Simulation summary

formula & symmetry & theory & remark & magnetic moment [Bohr magnetons per atom] \\
\hline
DyAl$_2$Si$_2$ & P$\bar{3}$m1 & DFT (PBEsol) & not the ground state & 0.92 \\